With PBEsol+DMFT, we obtain for Y3Ru2In (P4/mmm) a maximum dynamically screened moment of a d shell in the paramagnetic state of 0.030 μB, a maximum instantaneous local moment of a d shell of 1.458 μB and a quasiparticle mass enhancement 1/Z of 1.079.
With PBEsol+DMFT, we obtain for TaMnTe₄ (P2/m, no. 10) a maximum dynamically screened moment of a d shell in the paramagnetic state of 3.604 μB and a maximum instantaneous local moment of a d shell of 3.751 μB.
Calculations on TiRu₃ (Pm-3m, no. 221) with PBEsol+DMFT yield a maximum dynamically screened moment of a d shell in the paramagnetic state of 0.158 μB, a maximum instantaneous local moment of a d shell of 1.563 μB and a quasiparticle mass enhancement 1/Z of 1.225.
With PBEsol+DMFT, we obtain for TaNbW₃ (I4mm, no. 107) a maximum dynamically screened moment of a d shell in the paramagnetic state of 0.078 μB, a maximum instantaneous local moment of a d shell of 1.705 μB and a quasiparticle mass enhancement 1/Z of 1.014.
With PBEsol+DMFT, we obtain for WCoIrRh (I-4m2, no. 119) a maximum dynamically screened moment of a d shell in the paramagnetic state of 0.753 μB, a maximum instantaneous local moment of a d shell of 1.607 μB and a quasiparticle mass enhancement 1/Z of 1.760.
Calculations on Y₂RuNi (P4/mmm, no. 123) with PBEsol+DMFT yield a maximum dynamically screened moment of a d shell in the paramagnetic state of 0.061 μB, a maximum instantaneous local moment of a d shell of 1.447 μB and a quasiparticle mass enhancement 1/Z of 1.181.
Calculations on RuO2 (P42/mnm) with PBEsol+DMFT yield a maximum dynamically screened moment of a d shell in the paramagnetic state of 0.671 μB, a maximum instantaneous local moment of a d shell of 1.669 μB and a quasiparticle mass enhancement 1/Z of 1.702.
Calculations on Rh4Zn3Al (I4/mmm) with PBEsol+DMFT yield a maximum dynamically screened moment of a d shell in the paramagnetic state of 0.061 μB, a maximum instantaneous local moment of a d shell of 1.087 μB and a quasiparticle mass enhancement 1/Z of 1.129.
Calculations on Mn₃Pd₂ (P4/mmm, no. 123) with PBEsol+DMFT (remark: not the ground state) yield a maximum dynamically screened moment of a d shell in the paramagnetic state of 3.929 μB and a maximum instantaneous local moment of a d shell of 4.019 μB.
Calculations on LaTiPt₂Zn (I-4m2, no. 119) with PBEsol+DMFT yield a maximum dynamically screened moment of a d shell in the paramagnetic state of 0.316 μB, a maximum instantaneous local moment of a d shell of 1.642 μB and a quasiparticle mass enhancement 1/Z of 1.158.
Calculations on Ba3Ti2O6 (I4/mmm) with PBEsol+DMFT yield a maximum dynamically screened moment of a d shell in the paramagnetic state of 0.257 μB, a maximum instantaneous local moment of a d shell of 1.305 μB and a quasiparticle mass enhancement 1/Z of 1.390.
Calculations on PbFe₂I₆ (C2/m, no. 12) (keeping the PbMn₂I₆ lattice) with PBEsol+DMFT yield a maximum dynamically screened moment of a d shell in the paramagnetic state of 3.891 μB and a maximum instantaneous local moment of a d shell of 3.906 μB.
Calculations on TiGe3C4 (P3m1) (on the lattice of TiSi3C4) with PBEsol+DMFT yield a maximum dynamically screened moment of a d shell in the paramagnetic state of 0.000 μB and a maximum instantaneous local moment of a d shell of 1.471 μB.
Calculations on ScRhCu₂ (P4/mmm, no. 123) with PBEsol+DMFT yield a maximum dynamically screened moment of a d shell in the paramagnetic state of 0.035 μB, a maximum instantaneous local moment of a d shell of 1.131 μB and a quasiparticle mass enhancement 1/Z of 1.009.
Calculations on Zr₂VC₃ (P4/mmm, no. 123) with PBEsol+DMFT yield a maximum dynamically screened moment of a d shell in the paramagnetic state of 0.197 μB, a maximum instantaneous local moment of a d shell of 1.766 μB and a quasiparticle mass enhancement 1/Z of 1.169.
With PBEsol+DMFT, we obtain for HfZrCo₂Cd (C2, no. 5) a maximum dynamically screened moment of a d shell in the paramagnetic state of 0.213 μB, a maximum instantaneous local moment of a d shell of 1.439 μB and a quasiparticle mass enhancement 1/Z of 1.270.